First-principles data

rev-vdW-DF2 run on reaction Ru(CO)* → Ru* + CO* on Ru(0001) precovered with 9.8 CO per nm², 1.02 nm² surface supercell (remark: this method missed its lab check on clean surfaces' barriers; an adsorbed state may be short-lived; only an estimate, as no saddle converged) finished: forward barrier E_a,fwd, referenced to the adsorbed reactant = 0.12 eV
r2SCAN+rVV10//rev-vdW-DF2 run on splitting of Mo(CO)4* into co-products Mo(CO)3* and CO* on the (321) face of molybdenum (remark: the same calculation in rev-vdW-DF2 missed its lab check) finished: forward barrier E_a,fwd, referenced to the adsorbed reactant = 0.49 eV